Computed values

Task: estimate the r²SCAN+rVV10 result for O2 adsorbed on α-cristobalite SiO2(101) with 2.4 –OSi(CH3)3 and 2.4 –OH per nm² (0.61 intact molecules per nm²) (remark: not checked against measurements; one of several forms of this termination; at best metastable, as a reacted form is lower in r2SCAN+rVV10).
Answer: binding energy to the surface (negative if bound) -0.21 eV